First-principles data

r²SCAN-D4//ωB97X-D3(BJ) predicts that the reaction Ti(NH₂)₃(g) → Ti(NH₂)₂(g) + NH₂(g) (remark: not checked against measurements) has a bond cleavage energy at 0 K of 4.01 eV. LAK on r²SCAN geometries predicts that an In atom (bonded to 5 O at 2.05 to 2.22 Å) in low-density amorphous structure of InGaZnO₄ at 5.24 grams per cubic centimetre (melt-quench model no. 1, without defects) (remark: such values missed their lab check, which had only other elements; a learned potential made the glass) has a ¹¹⁵In NMR quadrupolar coupling parameter C_Q of -170 MHz. ωB97M-V//ωB97X-D3(BJ) gives the gas-phase dissociation BHCl⁺ → BH + Cl⁺ (remark: not checked against measurements) a dissociation energy at 0 K of 9.95 eV. LC-ωPBE-D3(BJ)/SMD//B3LYP-D4 gives the aqueous cleavage of the Si-H bond of Si(OSiH3)3-H (a cluster model of silicon's native oxide) by HF2⁻ with NH4⁺ (reactants plus 3 explicit H2O, preformed etchant complex conc. 1 M, associative mechanism) (remark: this method missed its lab check) a ΔG‡ at 25 °C (maximum rise in G from the reactants or any prior minimum) of 81.2 kJ mol⁻¹ and a log10 of the pseudo-first-order Eyring rate constant per bond in s⁻¹ at 25 °C and 1 mol/L preassociated etchant of -1.4. ωB97X-D3(BJ) predicts that gaseous SnCl3(StBu)⁺ (doublet, cation of: (tert-butanethiolato)trichlorotin) has a Sn–Cl interatomic distance (central atom to ligand) of 2.258 Å, a Sn–S separation of 2.498 Å, a Cl-Sn-Cl bond angle (min.) of 114 degrees, a largest angle subtended at Sn by two Cl atoms of 115 degrees, a smallest Cl–Sn–S valence angle of 100 degrees and a maximum Cl–Sn–S valence angle of 108 degrees. HISS predicts that Hg on Si's site in zinc-blende SiGe (space group F-43m) (an ordered alloy, net spin 2 μB at charge 0 and 1 μB at charge -1) (remark: the spin is unsure; the carrier changes its orbital on the way; from an extrapolated curve; such barriers missed their lab check, and real ones can be far lower) has a classical hole trapping barrier from configuration-coordinate potential energy curves, defect charge -1 before capture of 0.31 eV. HSE06 on r²SCAN geometries gives the O atom (of those within 4 Å) whose 1s level changes most at an O vacancy holding one H (charge -1; with two electrons trapped on metals) in amorphous In-Ga mixed oxide with a molar In-to-Ga ratio of 1:1 (remark: such values missed their lab check; a learned potential made the glass; some sites may ionize in a larger cell; most sites are probably less stable than at charge +1) an average absolute ¹⁷O quadrupole coupling constant C_Q for 10 sites of 3.68 MHz, a lower end of the range of ¹⁷O C_Q magnitudes across 10 sites of 1.66 MHz, a 10-site maximum of the magnitude of C_Q = eQV_zz/h for O-17 of 5.97 MHz and a 1σ scatter of absolute ¹⁷O C_Q values over 10 sites of 1.72 MHz. r²SCAN-D4//PBE0-D3(BJ) predicts that the gas-phase reaction Se(NEt2)2 → SeH(NEt2) + EtN=CHMe (remark: not checked against measurements) has a ΔH‡ (298 K), one step of 160.6 kJ mol⁻¹. LAK on r²SCAN geometries gives an O atom (bonded to 1 Ga and 3 Zn; 3.60 Å from the defect) at interstitial H (charge +1; as a hydroxyl; nearest metals Zn at 2.4 Å, Zn at 2.5 Å, Zn at 2.7 Å, Ga at 2.9 Å and In at 2.9 Å) in amorphous In-Ga-Zn oxide (In:Ga:Zn = 1:3:6) (remark: such values missed their lab check; a learned potential made the glass) a ¹⁷O QCC (C_Q) of 1.89 MHz. ωB97X-D3(BJ) gives gaseous MoMe5⁻ (triplet, anion of: pentamethylmolybdenum) a ZPE of 4.699 eV. r2SCAN gives an O atom (bonded to 3 Ga; 3.05 Å from the defect) at an O vacancy (charge 0; the missing O was bonded to 2 Ga and 1 Zn; nearest metals Ga at 1.5 Å, Ga at 1.7 Å, Zn at 2.2 Å, Ga at 3.2 Å and Ga at 3.3 Å) in amorphous Ga-Zn mixed oxide with a molar Ga-to-Zn ratio of 2:1 (remark: not checked against measurements; a learned potential made the glass; with the core hole its sign may differ) a ΔE_B(O 1s, initial state) with respect to the pristine-film O average of 0.34 eV and a change in the atom's initial-state O 1s binding energy on introducing the defect of -0.17 eV. r2SCAN predicts that polar orthorhombic (Pca21) HfO2 with Sc on 3.12% of the cation sites and F on 1.56% of the anion sites (stress-free, one quasi-random Hf31ScO63F cell, uniform polarization reversal with the polar and spacer layers swapping roles) (remark: the same calculation in r2SCAN+rVV10 missed its lab check; another path to the same state is lower; real films switch at far lower fields) has an intrinsic coercive field for forward switching, from the steepest slope of the energy path of 19.4 MV/cm and an intrinsic switching field from the maximum slope of the energy path, backward of 18.7 MV/cm. transition-state theory on HSE06-D3(BJ)//r²SCAN+rVV10 gives the reaction [C5H7O2]* + Mo(C6H6)2 → [C5H7O2]Mo(C6H6)* + C6H6 at a full inhibitor layer of acetylacetone (enol) (bound by Hacac + OH* → C5H7O2* + H2O; 3.6 per nm²), less one molecule per cell, on amorphous Al₂O₃ surface bearing 7.2 OH groups per nm² (in-plane cell area 1.11 nm², pressure of the gas 10 Pa) (remark: not checked against measurements; a lower path may exist; a structure isn't fully relaxed; an unconfirmed saddle; one patch of a glass that a learned potential made; the slab has a lower form; with estimated vibrations) a base-10 logarithm of the per-site net rate in s⁻¹ at 150 °C, assuming no competing reactions of -23.6, a base-10 logarithm of the per-site net rate in s⁻¹ at 250 °C, assuming no competing reactions of -18.9 and a base-10 logarithm of the per-site net rate in s⁻¹ at 350 °C, assuming no competing reactions of -15.7. LDA gives La,Gd-codoped t-Hf₀.₅Zr₀.₅O₂ (P42/nmc) with 3.12% La and 3.12% Gd on the cation sublattice and 1.56% of O sites vacant for charge compensation (stress-free, Hf₁₅Zr₁₅LaGdO₆₃ SQS supercell, one configuration) (remark: not checked against measurements; the tetragonal cell is distorted, and is tetragonal only on average) a shortest cell edge in the pseudocubic setting of 5.062 Å, a length of the middle pseudocubic axis of 5.063 Å and a long-axis lattice parameter of the pseudocubic cell of 5.124 Å. PBE0-D3(BJ)/SMD//B3LYP-D4 gives the aqueous reaction in which F⁻ breaks the Ge-Ge bond of the Ge model cluster Ge(GeH₃)₂F-GeH₃ (with 3 extra explicit water molecules and 1 M etchant, via an associative route) (remark: this method missed its lab check; no saddle was found, so a constrained structure stands in for it; in ωB97M-V/SMD it lies below a neighboring minimum, so is no barrier from that side) a G_rel of the 1st TS (forming Ge–F bond, 25 °C, zero at separated reactants) of 33.8 kJ mol⁻¹. r²SCAN with HSE06 band edges predicts that H on As's site in zinc-blende GaAs (space group F-43m) (in the growth that favours it most, with chemical potentials relative to the elements of -0.71 eV for H and -0.9 eV for As) (remark: not checked against measurements) has a ΔE_f(q = +2) with the Fermi energy at the VBM of 2.18 eV, a ΔE_f(q = +1) with the Fermi energy at the VBM of 2.84 eV, a ΔE_f(q = 0) with the Fermi energy at the VBM of 3.16 eV, a ΔE_f(q = -1) with the Fermi energy at the VBM of 4.28 eV, a ΔE_f(q = -2) with the Fermi energy at the VBM of 5.21 eV and a ΔE_f(q = -3) with the Fermi energy at the VBM of 6.98 eV. PBE0-D3(BJ)/SMD//B3LYP-D4 predicts that the reaction of H₂O with Si(OH)₃(CH₂CH₂SiH₃) in water to give SiH₃(CH₂CH₃) and Si(OH)₄ (solutes in molecular (undissociated) form, 1 M in pure water, implicit solvation only) (remark: checked against only a few measurements) has a Δ_rG(25 °C) of -102.7 kJ mol⁻¹. r²SCAN-D4//ωB97X-D3(BJ) predicts that the gas-phase conversion of TiF₄ to Ti(CH₃O)F₃ via protonolysis by CH₃OH with release of HF (remark: the same calculation in ωB97M-V missed its lab check on transition metals' reaction enthalpies) has an enthalpy change of the reaction at 298 K of 22.5 kJ mol⁻¹. r2SCAN predicts that a substitutional Cu impurity at the Zn site (CuZn) in zinc-blende ZnSe has a nearest-neighbour Cu–Se distance, charge state 0 of 2.43 Å and an off-centre displacement of the Cu atom at charge 0 of 0.01 Å. transition-state theory on optB88-vdW//r²SCAN+rVV10 gives the reaction O-H* + Ru(tmm)(CO)3 → O-Ru(CO)3(tmm·H)* (Ru(tmm)(CO)3 = tricarbonyl(trimethylenemethane)ruthenium) at a full inhibitor layer of bis(dimethylamino)dimethylsilane (bound by SiMe2(NMe2)2 + H* → SiC4H12N* + C2H7N; 3.1 per nm²), less one molecule per cell, on amorphous Ta2O5 with 4.7 OH per nm² (1.27 nm² cell, gas at 10 Pa) (remark: not checked against measurements; from a constrained structure, not a true saddle; one patch of a glass that a learned potential made; the slab has a lower form; with estimated vibrations) an activation energy for reaction out of the adsorbed state from the Arrhenius equation at 250 °C of 1.05 eV, a common logarithm of the forward reaction rate coefficient (per second, from the adsorbed state) at 250 °C of 2.9, a common logarithm of the rate coefficient for the reverse process (per second) at 250 °C of 5.8 and a log10(forward TOF / s⁻¹) at 250 °C, without the back reaction of -4.9. harmonic transition-state theory on r²SCAN+rVV10//rev-vdW-DF2 gives the reaction CpH* → (Cp)* + H* on Si-terminated tetragonal MoSi2(112) (remark: the same calculation in rev-vdW-DF2 missed its lab check on barriers; the surface itself rearranges) a log10 of the backward rate constant in site⁻¹ s⁻¹ at 300 °C and unit coverages of 5.0. RPBE//rev-vdW-DF2 predicts that Mo(C6H6)2 adsorbed on Mo(321) (remark: the same calculation in rev-vdW-DF2 missed its lab check on binding energies) has a ΔG_ads (harmonic approximation, 200 °C, 10 Pa) of -0.96 eV, a ΔG_ads (harmonic approximation, 300 °C, 10 Pa) of -0.70 eV and a ΔG_ads (harmonic approximation, 400 °C, 10 Pa) of -0.44 eV. r2SCAN predicts that an O atom (bonded to 3 In and 1 Zn; 3.89 Å from the defect) at interstitial H (charge +1; as a hydroxyl; nearest metals Ga at 2.6 Å, In at 2.6 Å, Ga at 2.7 Å, In at 2.8 Å and In at 3.0 Å) in a-In–Ga–Zn–O with cation ratio In:Ga:Zn = 2:3:1 (remark: such values missed their lab check; a learned potential made the glass) has a ¹⁷O QCC (C_Q) of 1.91 MHz and a η (EFG) of 0.35. RPBE//rev-vdW-DF2 gives the surface reaction RuO(ads) → Ru(ads) + O(ads) on Ru(0001) (remark: this method puts whole depositions too far uphill) a ΔE_rxn (species adsorbed separately) of -0.15 eV.